{"compound": "tetragonal Ti₂Al", "space_group": "#139", "system": "neutral H interstitial (Hᵢ), 27-atom cell", "method": "HSE06", "density of states N(E) averaged over approximately EF ± 0.4 eV [states/eV per atom]": 0.555}
{"compound": "rhombohedral YRhAl₄Ge₂", "space_group": "#166", "system": "Ni at the Rh position (NiRh), 1 in 4", "method": "HSE06", "density of states N(E) averaged over approximately EF ± 0.4 eV [states/eV per atom]": 0.204}
{"compound": "orthorhombic Ca₃Zn", "space_group": "#62", "method": "PBEsol", "density of states N(E) averaged over approximately EF ± 0.4 eV [states/eV per atom]": 1.082, "isotropic shear modulus μ (Hill approximation) [GPa]": 9.95, "VRH Young's modulus [GPa]": 26.18, "Poisson's ratio (Voigt–Reuss–Hill average)": 0.316, "polycrystalline P-wave velocity [km s⁻¹]": 3.965, "speed of sound (shear waves, polycrystal) [km s⁻¹]": 2.058}
{"compound": "VCo3", "space_group": "Pm-3m", "method": "TASK", "density of states N(E) averaged over approximately EF ± 0.4 eV [states/eV per atom]": 0.856}
{"compound": "monoclinic Ba₃Hf₃AsP₅", "space_group": "#8", "method": "HISS", "density of states N(E) averaged over approximately EF ± 0.4 eV [states/eV per atom]": 0.071, "energy of mixing ΔE_mix (reference states: BaHfAs₂ and BaHfP₂, both in space group R-3m) [meV/atom]": 1.812}
{"compound": "trigonal ZrTi₂N₃", "space_group": "#164", "system": "C at the N position (CN) (site 2 of 4), 1 in 24", "method": "HSE06", "density of states N(E) averaged over approximately EF ± 0.4 eV [states/eV per atom]": 0.296}
{"compound": "delta-Pd₂Al₃", "system": "Co at the Pd position (CoPd), 1 in 18", "method": "r2SCAN+rVV10", "remark": "doubtful: the average over energy may be far from the value at the Fermi level itself, and can even change the other way", "density of states N(E) averaged over approximately EF ± 0.4 eV [states/eV per atom]": 0.230}
{"compound": "tetragonal In₄SbTe₃", "space_group": "#139", "system": "Se at the Te position (SeTe) (site 2 of 2), 1 in 12", "method": "OFR2", "density of states N(E) averaged over approximately EF ± 0.4 eV [states/eV per atom]": 0.352}